Simulation summary

r²SCAN+D4 predicts that the (11-20) hexagonal CsLa<sub>2</sub>O<sub>4</sub>Rb surface (P-6m2, No. 187) (9.3-Å-thick slab) has an ionization energy of 2.71 eV.
HISS gives the (010) monoclinic Al<sub>2</sub>GaInN<sub>4</sub> surface (C2/m, No. 12) (6.0-Å-thick slab) an ionization energy of 5.41 eV.
DFT-PBEsol predicts that the (10-10) trigonal LiNaNb<sub>2</sub>Se<sub>4</sub> surface (P-3m1, No. 164) (6.1-Å-thick slab) has an ionization energy of 4.39 eV.
DFT-PBEsol predicts that the (11-20) rhombohedral FrLuSe<sub>2</sub> surface (R-3m, No. 166) (8.2-Å-thick slab) has an ionization energy of 4.20 eV.
PBEsol+D3 predicts that the (010) orthorhombic silver indium selenide surface (12.8-Å-thick slab) has an ionization energy of 5.50 eV.
DFT-PBEsol predicts that the (110) surface of TlCu3S2 (C2/m) (10.9 Å film) has an ionization energy of 4.55 eV.
HISS predicts that a (100) slab of InP (indium phosphide) (thickness ~14 Å, As replacing the outermost P atoms) has an ionization energy of 5.59 eV.
DFT-HSE06 gives the (100) surface of Ca3HfZr2N6 (C2/m) (7.0 Å film) an ionization energy of 3.72 eV.
HSE12 predicts that the (110) surface of chalcopyrite ZnSnN2 (I-42d) (8.4 Å film) has an ionization energy of 6.23 eV.
DFT-r2SCAN gives the (11-20) trigonal ordered AlP<sub>0.75</sub>As<sub>0.25</sub> surface (P3m1, No. 156) (5.8-Å-thick slab) an ionization energy of 5.91 eV.
r²SCAN+rVV10 gives a sheet of Sn2SSe (Pmc21) (4 layers) (remark: doubtful) an ionization energy of 4.61 eV.
DFT-r2SCAN predicts that the (010) monoclinic ordered Si<sub>0.5</sub>Ge<sub>0.5</sub> surface (P2<sub>1</sub>/m, No. 11) (H-terminated 3.9 Å slab) has an ionization energy of 5.14 eV.
DFT-PBEsol predicts that the (100) orthorhombic ordered Ga<sub>0.5</sub>Al<sub>0.5</sub>Sb surface (Pmn2<sub>1</sub>, No. 31) (17.3-Å-thick slab) has an ionization energy of 4.65 eV.
r²SCAN+rVV10 predicts that neutral Se on the Te site (site 4 of 6) in a sheet of Bi<sub>5</sub>SbSe<sub>3</sub>Te<sub>6</sub> (30-site supercell) (remark: doubtful) has an ionization energy of 5.67 eV.
DFT-PBEsol gives a (100) slab of BaBiCdF (approximately 9 Å thick, indexed in the ordered unit cell, with As on the outermost Bi sites) an ionization energy of 2.70 eV.
DFT-r2SCAN gives the (11-20) trigonal Cl<sub>6</sub>CsInMn surface (P312, No. 149) (13.1-Å-thick slab) an ionization energy of 6.55 eV.
r²SCAN+rVV10 predicts that the (110) surface of Pb4SSe2Te (P4/mmm) (6.2 Å film) has an ionization energy of 4.33 eV.
optB88-vdW predicts that the (010) surface of Cu2HfS3 (P21/m) (7.3 Å film) has an ionization energy of 5.40 eV.
HSE06+D3(BJ) gives a nanosheet of rhombohedral AlInSe<sub>3</sub> (R3m, No. 160) (number of layers: 1) (remark: doubtful) an ionization energy of 6.82 eV.
DFT-HSE06 predicts that the (110) monoclinic ordered In<sub>0.5</sub>Al<sub>0.5</sub>S surface (C2/m, No. 12) (10.1-Å-thick slab) has an ionization energy of 5.02 eV.
HLE17 predicts that a nanosheet of rhombohedral PdPt<sub>3</sub>S<sub>8</sub> (R-3m, No. 166) (number of layers: 1) has an ionization energy of 7.85 eV.
DFT-r2SCAN gives the (001) scheelite-type sodium perrhenate surface (8.7-Å-thick slab) an ionization energy of 8.45 eV.
DFT-HSE06 gives the (110) monoclinic RbSb<sub>2</sub> surface (C2/m, No. 12) (4.0-Å-thick slab) (remark: doubtful: the k-mesh, or the interpolation on it, may be too coarse) an ionization energy of 3.43 eV.
SCAN predicts that a (11-20)-oriented surface of rhombohedral CuCrS<sub>2</sub> (copper chromium disulfide) (R3m, No. 160) (6.9-Å-thick slab) has an ionization energy of 5.14 eV.